Compound  Symmetry  System  Method  Remark  Result
IrMnZr₂  P4/mmm, no. 123  -  r2SCAN meta-GGA  -  principal EFG component Vzz at the Mn site 0.19 ×10²¹ V/m²
Mg4Nb2O9  P-3c1  F on O's site, site 6f at 0.29 0 0.25  r2SCAN with HSE06 band edges  further charges may be stable  (+/0) donor level below the conduction band 0.84 eV
olivine-type MnLiAsO₄  -  -  r2SCAN + SOC  -  manganese orbital moment m_orb for S ∥ a 0.001 μB; Mn orbital moment for magnetization along the c axis 0.002 μB
ferroelectric orthorhombic ZrO₂  -  ruthenium substituting for zirconium (Ru_Zr), in the growth that favours it most  r2SCAN with HSE06 band edges  -  defect formation energy at the valence band maximum (q = +2) -1.77 eV; defect formation energy at the valence band maximum (q = +1) -0.76 eV; defect formation energy at the valence band maximum (q = 0) 1.47 eV; defect formation energy at the valence band maximum (q = -1) 4.37 eV; defect formation energy at the valence band maximum (q = -2) 8.19 eV; defect formation energy at the valence band maximum (q = -3) 12.93 eV
a-Al₀.₈Ga₀.₂O₁.₅ gate dielectric on Si  -  -  r2SCAN meta-GGA  a learned potential made the glass; this method failed its lab check  density of the dielectric 3.468 g/cm³; ion-clamped dielectric constant of the insulator 2.853
barite (BaSO₄)  -  at 300 K  r2SCAN meta-GGA  -  four-phonon scattering as a percentage of all scattering of heat-carrying phonons 20; percentage contribution of tunneling to thermal conductivity 24
wurtz-stannite MgCu₂SiS₄  -  -  r2SCAN meta-GGA  signs depend on the cell's orientation  electro-optic tensor element r42 0.12 pm/V; electro-optic tensor element r51 -0.01 pm/V
CdGeN₂  I4̄2d, no. 122  -  GW (G0W0@r2SCAN)  -  calculated energy gap 2.17 eV